Simulation summary

Calculations on the (010) surface of ScZr5N6 [C2/m] (14.5 Å film) with GGA-PBEsol (remark: doubtful) yield an electronic density of states near the Fermi level (within about 0.2 eV) of 0.320 states/eV per atom.